DFT results

[GGA-PBEsol] tetragonal TaSi2C3 (I-4m2): calculated band gap = 0.00 eV
[N12] MoPt (Pmma): density of states within about 0.2 eV of the Fermi level = 0.751 states/eV per atom, mean Fermi velocity = 3.640 10⁵ m/s